Computed values

Task: estimate the r2SCAN+rVV10//rev-vdW-DF2 result for adsorbed CH2NC(CH3)NC on Rh(111) (remark: the same calculation in rev-vdW-DF2 missed its lab check; the slab's lower magnetic state isn't used).
Answer: formation energy (against CH4(g), NH3(g) and H2(g)) 4.73 eV

Task: estimate the DFT (r2SCAN) result for substitutional N neighboring substitutional As in Ge-I (experimental lattice constants, q = 0) (remark: such values missed their lab check; one k-point can split like atoms by about 0.3 eV).
Answer: initial-state Ge 2p binding-energy shift from the perfect crystal (mean over 3 atoms 2.6 Å from the defect's centre) 0.45 eV, initial-state Ge 2p binding-energy shift from the perfect crystal (mean over 3 atoms 3.4 Å from the defect's centre) 0.09 eV, initial-state Ge 2p binding-energy shift from the perfect crystal (mean over 5 atoms 3.9 Å from the defect's centre) 0.12 eV and initial-state Ge 2p binding-energy shift from the perfect crystal (mean over 3 atoms 4.7 Å from the defect's centre) -0.13 eV

Q: What does DD-RSH-CAM give for Ag on Zr's site in monoclinic ZrO2 (space group P21/c)?
A: The emission width at 300 K (hole capture at charge -3) is 0.69 eV.

Task: estimate the DFT (r2SCAN) result for an O atom (bonded to 3 Ga; 3.16 Å from the defect) at an O vacancy (charge 0; the missing O was bonded to 1 In and 3 Ga; nearest metals Ga at 1.3 Å, In at 2.2 Å, Ga at 2.4 Å, Ga at 3.0 Å and In at 3.5 Å) in amorphous ternary oxide containing indium and gallium in a mole ratio of 1 to 5 (remark: such values missed their lab check; a learned potential made the glass).
Answer: quadrupole coupling C_Q of ¹⁷O 6.67 MHz and field-gradient asymmetry η 0.53

Q: What does DFT (r2SCAN) give for single O adsorbate per surface cell on the (010) surface of MnP-type PtSi (surface area per cell: 134 Å²)?
A: The mean Si-O bond length between added atoms and the substrate is 1.71 Å.

Q: What does HSE06 + Boltzmann transport with a constant relaxation time give for B13C2 (space group R-3m) (r2SCAN structure) (remark: the same calculation in r2SCAN missed its lab check on Hall coefficients for a constant mean free path)?
A: The ordinary weak-field Hall coefficient at 295 K (negative if electron-like) (field along a) is 1.12 ×10⁻¹⁰ m³/C, the ordinary weak-field Hall coefficient at 295 K (negative if electron-like) (field along c) is 0.410 ×10⁻¹⁰ m³/C and the ordinary weak-field Hall coefficient at 295 K (negative if electron-like) (averaged over directions) is 0.885 ×10⁻¹⁰ m³/C.

Q: What does hybrid DFT (HSE06) give for C on Te's site in 2H-MoTe2 (space group P63/mmc)?
A: The distance from the C atom to its nearest neighbour, Mo (charge -1) is 1.99 Å and the displacement of the C atom from the lattice site (charge -1) is 0.98 Å.

Task: estimate the ωB97X-D3(BJ) result for gaseous WHCl2 (name: dichlorohydridotungsten).
Answer: Hirshfeld charge on the W atom 0.40 e, Hirshfeld charge on the H atom -0.10 e, Hirshfeld charge on each Cl atom -0.15 e, Hirshfeld spin population on the W atom 2.76, Hirshfeld spin population on the H atom 0.02 and Hirshfeld spin population on each Cl atom 0.11